DFT results

At the r²SCAN's bands fitted to HSE06's (with spin-orbit coupling) level, SnTe (space group Pnma) (temperature: 600, bands: hse06, carriers: electrons, doping: 19) shows an E_g used (HSE06+SOC) of 0.37 eV. According to r²SCAN's bands fitted to HSE06's (with spin-orbit coupling), HgCdAs2P2 (space group P4_1) (temperature: 600, bands: hse06, carriers: electrons, doping: 19) has an E_g used (HSE06+SOC) of 1.27 eV. At the r²SCAN's bands fitted to HSE06's (with spin-orbit coupling) level, Ag3Sn4SiP6 (space group I-42m) (temperature: 900, bands: hse06, carriers: electrons, doping: 19) shows an E_g used (HSE06+SOC) of 0.67 eV. At the r²SCAN's bands fitted to HSE06's (with spin-orbit coupling) level, TlCuO (space group I-4m2) (temperature: 600, bands: hse06, carriers: holes, doping: 19) shows an E_g used (HSE06+SOC) of 1.38 eV.